First-principles data

compound, space group, system, functional, remark, result, observed
NiNO2F6, "Cmmm, orthorhombic", in the PtNO2F6 lattice, HSE06+D3(BJ), -, net magnetization 0.1 μB per atom, -
Sr2AsCl, "R-3m, rhombohedral", -, DFT-PBEsol, -, electron effective mass m* 0.43 m_e, -
Zr2V2S7Se, Cm, -, DFT-PBEsol, -, net magnetization 0.1 μB per atom, -
In2Al2NAs3, "Amm2, orthorhombic", "+4.5% shear, axes [100] and [001]", SCAN, "doubtful: the average over energy may be far from the value at the Fermi level itself, and can even change the other way", electronic DOS in a window of about ±0.2 eV centered on the Fermi energy 0.111 states/eV per atom, -
Sc4S, "Cmce, orthorhombic", -, DFT-r2SCAN, -, calculated band gap 0.0 eV, -
NaH6PO6, P212121, at 2.5 GPa, DFT-PBEsol, -, lowest zone-center optical phonon frequency (negative if imaginary) 65.53 cm-1; mean electronic dielectric constant ε_∞ 2.359; directionally averaged long-wavelength refractive index 1.536, NaH6PO6 (P212121) at ambient pressure: refractive index 1.4629 (at 589 nm)
ScTi4Tl5, "P4/mmm, tetragonal", -, TM, -, degree of spin polarisation around E_F 7.16 %; largest on-site spin moment 0.395 μ_B, -
TaSn2S6, "R-3, rhombohedral", -, PET-OMat-S (machine-learned potential), doubtful: it includes the strain energy of another functional's geometry, E_f -0.6 eV/atom, -